First-principles data

With DFT (r2SCAN), we obtain for Mg3 Pt1 Rh2 Y3 [P$\bar{6}$2m, #189] a reflectance at 450 nm of 56 %, a reflectance at 550 nm of 56 %, a reflectance at 633 nm of 60 % and a reflectance at 650 nm of 61 %.
With DFT (r2SCAN), we obtain for Ag2 Ge4 La3 Pt2 [Immm, #71] a reflectance at 450 nm of 43 %, a reflectance at 550 nm of 41 %, a reflectance at 633 nm of 44 % and a reflectance at 650 nm of 44 %.
With DFT (r2SCAN), we obtain for Hf2 Ir3 Ru3 [Pmmm, #47] a reflectance at 450 nm of 48 %, a reflectance at 550 nm of 61 %, a reflectance at 633 nm of 66 % and a reflectance at 650 nm of 67 %.
With DFT (r2SCAN), we obtain for Ga1 Pd3 [Cmcm, #63] a reflectance at 450 nm of 55 %, a reflectance at 550 nm of 60 %, a reflectance at 633 nm of 62 % and a reflectance at 650 nm of 63 %.
Calculations on Al1 Ca2 Rh3 [R$\bar{3}$m, #166] with DFT (r2SCAN) yield a reflectance at 450 nm of 56 %, a reflectance at 550 nm of 62 %, a reflectance at 633 nm of 62 % and a reflectance at 650 nm of 61 %.
Calculations on Ba1 In2 Sn3 [P6/mmm, #191] with DFT (r2SCAN) yield a reflectance at 450 nm of 72 %, a reflectance at 550 nm of 75 %, a reflectance at 633 nm of 77 % and a reflectance at 650 nm of 77 %.
With r2SCAN+rVV10, we obtain for La2 Ni1 Sb4 [P$\bar{4}$m2, #115] a reflectance at 450 nm of 36 %, a reflectance at 550 nm of 36 %, a reflectance at 633 nm of 51 % and a reflectance at 650 nm of 54 %.
Calculations on Nb3 S1 Te1 [P2$_{1}$/m, #11] with DFT (r2SCAN) yield a reflectance at 450 nm of 52 %, a reflectance at 550 nm of 50 %, a reflectance at 633 nm of 50 % and a reflectance at 650 nm of 50 %.